First-principles data

At the rev-vdW-DF2 level, AlH2Br adsorbed on Al-terminated D023-ZrAl3(110) shows a ΔZPE of adsorption of 0.05 eV, a Bader net charge Q_ads of -1.19 e, a work function shift on adsorption at 1 adsorbate per 1.47 nm² of 0.37 eV and a largest harmonic frequency of the adsorbed species of 1283 cm⁻¹.